Simulation summary

1. Mg$_{2}$CdZnTe$_{4}$ (Pmm2): r2SCAN+D3(BJ)-ATM static permittivity 9
2. ZnGa$_{2}$SSe$_{3}$ (P1): PBEsol+D3(BJ) energy of formation -0.6 eV/atom
3. Sr$_{2}$ZnGa$_{3}$Al$_{4}$ (P-4m2), at the lattice parameters of La$_{2}$ZnGa$_{3}$Al$_{4}$: DFT (PBEsol) density of states within about 0.2 eV of the Fermi level 0.217 states/eV per atom
4. BeHg$_{2}$ZnTe$_{4}$ (Pmm2): r2SCAN+rVV10+SOC hole mass (harmonic mean over directions) 0.113 m_e